HSE06 gives the boron-carbon pair (B_Al–C_N) in aluminium nitride (AlN) (charge +2, spin 1/2, about Cs symmetry, nucleus: N with 1 C at 1.53 Å and 3 Al at 1.88 to 2.02 Å, 1.53 Å from the atom with the most spin) a smallest-magnitude principal value of the ¹⁴N hyperfine tensor of -3.99 MHz, an intermediate-magnitude principal value of the ¹⁴N hyperfine tensor of -4.67 MHz, a largest-magnitude principal value of the ¹⁴N hyperfine tensor of 8.72 MHz and a core-polarization contribution to the ¹⁴N isotropic hyperfine coupling constant of -3.56 MHz. PBEsol gives amorphous Ti60Al15N25 (melt-quenched) (remark: a learned potential made the glass) a N(EF) of 0.73 states/(eV atom). PBEsol on rescaled r2SCAN geometries gives a freestanding 1.07 nm thick membrane with (11-20) surface orientation, made of Al3Ir (P6_3/mmc, no. 194) (number of atomic layers N = 5) a density of states at the Fermi level of 0.243 states/(eV atom). r2SCAN ΔSCF on r2SCAN+rVV10 geometries gives a Cl atom (bonded to 3 Y of the surface) of reacted MoO2Cl2 (split into ClMoO2 (on O and Y) and Cl (on Y)) on fluorinated bixbyite Y2O3(111) with a bridging fluorine density of 3.1 × 10¹⁴ cm⁻² (adsorbate coverage of 0.52 per nm²) (remark: not checked against measurements; other products may be lower) a Cl 2p3/2 BE shift (reference: Cl attached to Mo in MoO2Cl2 vapor) of -3.48 eV, an initial-state contribution to the Cl 2p3/2 core-level shift relative to Cl bonded to Mo in gas-phase MoO2Cl2 of -2.44 eV and an electronic relaxation part of the chlorine 2p3/2 XPS shift, referenced to Cl attached to Mo in MoO2Cl2 vapour of -1.04 eV. BEEF-vdW on rev-vdW-DF2 geometries predicts that an ordered monolayer of the alkyne C20H38 (R-C≡CH → RCC* + ½ H2, R = octadecyl) on bare (111)-oriented nickel surface (coverage 5.5 molecules nm⁻², 2 per surface cell) (remark: this kind of calculation missed its lab check; such changes were mostly too negative) has a ΔWF upon coating of -1.32 eV. r2SCAN on r2SCAN+rVV10 geometries gives a Br atom (no bond to the surface; accepting 3 H bonds from O) of reacted HBr (split into Br (with no bond to the surface) and H (on O)) on silicon (111) surface with one OH bonded to every outermost atom (adsorbate coverage of 0.87 per nm²) (remark: an idealized termination; other products may be lower) a Q_Bader of Br (ground state) of -0.65 e, a Bader charge of Br with the core hole (hole charge included) of 0.11 e and an adsorbate's uptake of Bader electrons in response to core ionisation (overstates the charge transfer) of 0.24. optB88-vdW//rev-vdW-DF2 gives the OCHC(C)CHO* fragmentation step giving CCCHO* + HCO* on an Ir(100) slab (remark: not checked against measurements) an energy of reaction with all species adsorbed separately of 0.04 eV. HSE06 on r2SCAN+rVV10 geometries predicts that ZnO:Na,Ga (8.33 and 8.33 cat%, respectively), layered hexagonal structure with the layers fixed flat (zero stress, one Zn40Na4Ga4O48 special quasirandom structure (SQS)) (remark: not checked against measurements) has a highest occupied level relative to that of the wurtzite phase, aligned at the anions of -0.10 eV and a ΔEc relative to wurtzite (anion-aligned) of 0.09 eV.